DFT results

With hybrid DFT (HSE06), we obtain for an In dopant on a Ge site in triclinic ordered GeSe₀.₇₅S₀.₂₅ (space group #2) (ordered alloy, Wyckoff position 2i with 1 S and 2 Se neighbors at an average distance of 2.53 Å) an In–S nearest-neighbour bond length for charge +1 of 2.55 Å, an off-centre displacement of the In atom at charge +1 of 0.12 Å, an In–S nearest-neighbour bond length for charge 0 of 2.63 Å, an off-centre displacement of the In atom at charge 0 of 0.19 Å, an In–S nearest-neighbour bond length for charge -1 of 2.78 Å and an off-centre displacement of the In atom at charge -1 of 0.35 Å.
With hybrid DFT (HSE06), we obtain for In on Sb's site in stibnite Sb2S3 (space group Pnma) (on the 4c site with 5 S neighbours at a mean 2.70 Å) an In–S nearest-neighbour bond length for charge 0 of 2.48 Å, an off-centre displacement of the In atom at charge 0 of 0.39 Å, an In–S nearest-neighbour bond length for charge -2 of 2.88 Å and an off-centre displacement of the In atom at charge -2 of 0.47 Å.